{"formula": "Sc₆Pd₂GaSn₃", "sg": "I4mm", "xc": "SevenNet-l3i5 (machine-learned potential)", "heat of formation [eV atom⁻¹]": -0.70}
{"formula": "Ca₂Ag", "sg": "Pnma", "xc": "OFR2", "remark": "doubtful: it includes the strain energy of another functional's geometry", "heat of formation [eV atom⁻¹]": -0.18}
{"formula": "BaCu₂InSe₄", "sg": "I4̄2m", "xc": "N12", "heat of formation [eV atom⁻¹]": -0.63}
{"formula": "Rh₃NiZn₄", "sg": "P4/mmm", "xc": "PET-OMat-S (machine-learned potential)", "heat of formation [eV atom⁻¹]": -0.35}
{"formula": "Zr₂CoNi₂PdGe₃", "sg": "Amm2", "xc": "DFT-r2SCAN", "heat of formation [eV atom⁻¹]": -0.57}
{"formula": "Ni₂AuCu₈", "sg": "C2/m", "xc": "DFT-PBEsol", "heat of formation [eV atom⁻¹]": 0.00}
{"formula": "Sc4TeS", "sg": "Imma", "xc": "DFT (LDA)", "remark": "doubtful: it includes the strain energy of another functional's geometry", "heat of formation [eV atom⁻¹]": -1.03}
{"formula": "W3Pt", "sg": "Pm-3n", "xc": "BEEF-vdW", "heat of formation [eV atom⁻¹]": 0.05}
{"formula": "CaO₃", "sg": "Aea2", "xc": "optB88-vdW", "remark": "doubtful: it includes the strain energy of another functional's geometry", "heat of formation [eV atom⁻¹]": -1.81}
{"formula": "Cu3AgGe4P4S4", "sg": "R3m", "xc": "PET-MAD-S 1.6 (machine-learned potential)", "heat of formation [eV atom⁻¹]": -0.26}
{"formula": "BaSnNb₂O₈", "sg": "C2/m", "xc": "MACE-MPA-0 (machine-learned potential)", "heat of formation [eV atom⁻¹]": -2.58}
{"formula": "Ca₂Mn₂VO₈", "sg": "C2", "xc": "DFT-r2SCAN", "heat of formation [eV atom⁻¹]": -2.68}
{"formula": "Ga₂BiSbO₈", "sg": "Cmmm", "xc": "DFT-r2SCAN", "heat of formation [eV atom⁻¹]": -1.57}
{"formula": "TiWCo5RuAl4", "sg": "Pmmm", "xc": "DFT-r2SCAN", "heat of formation [eV atom⁻¹]": -0.44}
{"formula": "SrO₂", "sg": "Cmcm", "xc": "DFT (LDA)", "remark": "doubtful: it includes the strain energy of another functional's geometry", "heat of formation [eV atom⁻¹]": -2.24, "experiment": "SrO2 (I4/mmm): formation enthalpy -631.4 kJ/mol, or -2.181 eV/atom (298 K)"}
{"formula": "sillimanite (Al₂SiO₅)", "xc": "r²SCAN+rVV10", "heat of formation [eV atom⁻¹]": -3.25, "experiment": "formation enthalpy -2585.8 kJ/mol, or -3.35 eV/atom (sillimanite, 298.15 K)"}
{"formula": "IrCo₃Te₈", "sg": "C2/m", "xc": "SevenNet-l3i5 (machine-learned potential)", "remark": "doubtful: it includes the strain energy of another functional's geometry", "heat of formation [eV atom⁻¹]": -0.22}
{"formula": "Pt₂CuIn₄", "sg": "R3̄m", "xc": "MS0", "remark": "doubtful: it includes the strain energy of another functional's geometry", "heat of formation [eV atom⁻¹]": -0.37}
{"formula": "ordered Mn₂Ga₀.₅Al₂.₅", "sg": "C2/m", "xc": "WC", "remark": "doubtful: it includes the strain energy of another functional's geometry", "heat of formation [eV atom⁻¹]": -0.16}
{"formula": "As₂PS₆", "sg": "P3̄1m", "xc": "RPA@r²SCAN", "heat of formation [eV atom⁻¹]": -0.07}
{"formula": "HfP₂O₆ClF", "sg": "P3m1", "xc": "r²SCAN+D3(BJ)", "heat of formation [eV atom⁻¹]": -2.83}
{"formula": "Ag2Zn3Ga2", "sg": "C2/m", "xc": "r²SCAN+SOC", "remark": "doubtful: it includes the strain energy of another functional's geometry", "heat of formation [eV atom⁻¹]": 0.05}
{"formula": "Mn₄VFeGe₂N₂", "sg": "I422", "xc": "DFT-PBEsol", "remark": "doubtful", "heat of formation [eV atom⁻¹]": -0.43}
{"formula": "CaMnCl4", "sg": "P2/m", "case": "sheet, 1 layer", "xc": "DFT-HSE06", "remark": "doubtful: it includes the strain energy of another functional's geometry", "heat of formation [eV atom⁻¹]": -2.05}